Simulation summary

the RPA on formation and cohesion (on r2SCAN's orbitals) predicts that Zr3SnO8 (P1) has a cohesive energy E_coh from ACFDT-RPA of 6.62 eV/atom.
the RPA on formation and cohesion (on r2SCAN's orbitals) gives Zr2GeN (P63/mmc) a cohesive energy E_coh from ACFDT-RPA of 6.37 eV/atom.